Calculated properties

Crystal; Symmetry; Case; Functional; Remark; Result
the reaction CH3CHC* → CH2CHC* + H* on Al/Cu-terminated η2-CuAl(001) (axes b < c < a); -; -; optB88-vdW//rev-vdW-DF2; not checked against measurements; reaction energy E_rxn, non-interacting separate adsorbates 0.25 eV
In-Ga-Zn oxide (amorphous, 1:1:4 metal atomic ratio); -; "O atom (neighbours Ga at 1.84 Å (which has 4 O), Zn at 1.95 Å (4 O), Zn at 1.98 Å (5 O), Zn at 2.29 Å (4 O); 3.01 Å from the defect) at interstitial H (charge -1; as H on metal; nearest metals Zn at 1.6 Å, Zn at 1.7 Å, In at 2.9 Å, In at 2.9 Å and Zn at 3.0 Å)"; HSE06 on r2SCAN geometries; "such values missed their lab check; a learned potential made the glass; usually not the lowest form at this charge"; "¹⁷O quadrupole coupling C_Q (eQV_zz/h) -3.13 MHz; η (EFG) 0.55"
bare (110) face of Mo; -; one impact of a neutral 25 eV Ne atom, incidence along the surface normal, impact parameter 0.87 Å with respect to first-layer Mo and 0.84 Å with respect to Mo at 2.1 Å depth, surface temperature 0 K, depth counted downward from the top host atom; r2SCAN molecular dynamics; one trajectory, not a mean; "projectile nearest-neighbour distance after 0.8 fs 3.72 Å; projectile nearest-neighbour distance after 5 fs 3.09 Å; projectile nearest-neighbour distance after 9.3 fs 2.48 Å; projectile nearest-neighbour distance after 13.5 fs 1.89 Å; projectile nearest-neighbour distance after 19.6 fs 1.41 Å; projectile nearest-neighbour distance after 27 fs 1.84 Å"
wurtzite ZnO(10-10) with a hydroxylated surface: terminal OH 3.0 nm⁻², bridging OH 3.0 nm⁻², H2O 3.0 nm⁻²; -; reaction O-H* + GaMe3 → O-GaMe2* + CH4 (first ligand exchange), lateral cell area of 1.34 nm²; rev-vdW-DF2//r2SCAN+rVV10; r2SCAN+rVV10 missed its lab check on barriers; "barrier height referenced to the adsorbed state 0.62 eV; ETS − E(separated reactants) -0.13 eV; reverse activation energy from the adsorbed products 1.95 eV; overall activation energy, largest rise from any state to a later one, with desorption included 0.62 eV"
cubic Sc2O3; -; Al_Sc–N_O, charge 0, C1 symmetry, atom: the defect's N, with 1 Al, 3 Sc and 2 O as neighbours; RPBE at r2SCAN's lattice; -; largest wavenumber from the one-atom partial Hessian (rest of the lattice frozen) 564 cm⁻¹
anatase-phase TiO2 (space group I41/amd) with 3.12% of the Ti atoms replaced by W (9.1×10²⁰ cm⁻³); -; neutral dopants in a periodic supercell, undoped r2SCAN lattice parameters, without SOC; LAK on r2SCAN geometries; not checked against measurements; "M_tot per dopant 0.45 μ_B; W local moment 0.20 μ_B; spin moment on the atoms adjacent to W -0.03 μ_B"
amorphous Ga-Zn oxide (Ga:Zn = 5:1); -; "O atom (neighbours Ga at 1.84 Å (which has 4 O), Ga at 1.85 Å (5 O), Ga at 2.02 Å (4 O); 2.54 Å from the defect) at an O vacancy holding two H (charge 0; as two H on metals; the missing O was bonded to 2 Ga and 1 Zn; nearest metals Ga at 1.7 Å, Ga at 1.9 Å, Zn at 2.0 Å, Ga at 3.0 Å and Ga at 3.2 Å)"; r2SCAN; "not checked against measurements; a learned potential made the glass; with the core hole its sign may differ"; "initial-state O 1s core-level binding energy shift relative to the O average in the defect-free film -0.23 eV; defect-induced initial-state shift in the O 1s binding energy of the same atom -0.54 eV"
bulk Fe; Im-3m; etch reaction Fe(s) + 2 HCl(g) + N2H4(g) → FeCl2(N2H4)(g) + H2(g); rev-vdW-DF2//r2SCAN+rVV10; only r2SCAN+rVV10 has a lab check's verdict; overall reaction energy per atom removed -0.20 eV
indium zinc oxide (amorphous, 1 In per 1 Zn); -; "O atom (bonded to 1 In and 3 Zn; 2.79 Å from the defect) at an O vacancy holding one H (charge +1; as H on metal; the missing O was bonded to 1 In and 2 Zn; nearest metals Zn at 1.8 Å, Zn at 1.9 Å, In at 2.4 Å, In at 3.4 Å and Zn at 3.5 Å)"; LAK on r2SCAN geometries; "such values missed their lab check; a learned potential made the glass"; ¹⁷O quadrupole coupling C_Q (eQV_zz/h) 1.96 MHz
In-Ga-Zn oxide (amorphous, 3:2:1 metal atomic ratio); -; "O atom (bonded to 2 In and 2 Ga; 3.11 Å from the defect) at an O vacancy holding one H (charge -1; as H on metal; the missing O was bonded to 1 In, 1 Ga and 1 Zn; nearest metals Zn at 1.9 Å, Ga at 1.9 Å, In at 2.2 Å, Ga at 3.2 Å and In at 3.7 Å)"; r2SCAN; "not checked against measurements; a learned potential made the glass; metals trap two of the electrons, and in HSE06 such forms are almost never as stable as charge +1; without the cell's charged background, about 0.2 eV higher per unit of positive charge; with the core hole its sign may differ"; "initial-state O 1s core-level binding energy shift relative to the O average in the defect-free film 0.20 eV; defect-induced initial-state shift in the O 1s binding energy of the same atom -0.17 eV"
Au; Fm-3m; free-standing [110] NW (diameter 2.3 nm), 69 atoms per unit cell; RPBE on rescaled r2SCAN geometries; -; DOS at EF 0.361 states/(eV atom)
gas-phase dissociative electron attachment e⁻ + SiCl(NMe2)2 → SiCl(NMe2) + NMe2⁻; -; -; CCSD(T)//ωB97X-D3(BJ); not checked against measurements; thermodynamic threshold energy at 0 K 1.43 eV
Al3YN4; Cm; point defect Pt_Y, chemically ordered alloy; DD-RSH-CAM; a charge may not be stable; lowest value of q among the stable charge states -3 e
Ta_3/m-HfO2(-111) with 2.3 terminal OH/nm² and 2.3 bridging OH/nm²; -; lowest-energy configuration found, surface reaction allowed; r2SCAN+rVV10; "this method missed its lab check; it reacts with the surface, and a lower structure may well be missing"; "E_f/atom, referenced to the bulk metal 2.03 eV; per-atom atomisation energy of the adsorbed cluster into gas-phase atoms, leaving the clean slab 6.28 eV"
short-circuited Ru/wz-AlN/Ru heterostructure with all layers (0001)-oriented; -; 8 cation planes thick, hcp Ru strained to fit the film, abrupt single-domain model, with 1/3 H added for each outermost cation at its top interface, polarized toward the top interface; PBEsol with a finer k-mesh on r2SCAN+rVV10 geometries; "not checked against measurements; includes any change in the interface's reconstruction"; H uptake energy of the interface relative to the stoichiometric interface and H2 at 0 K, uncorrected -0.41 eV per H added
wurtzite GaN; P6_3mc; Li_Ga–Mn_Ga, charge -2, spin 2, about Cs symmetry, nucleus: N with 1 Mn at 1.85 Å, 2 Ga at 1.89 Å and 1 Li at 2.16 Å, 1.85 Å from the atom with the most spin; r2SCAN on HSE06 geometries; -; "quadrupolar coupling constant CQ for nitrogen-14 -1.41 MHz; ∫(ρ↑ − ρ↓) dV over the atom's Voronoi cell -0.069 electrons"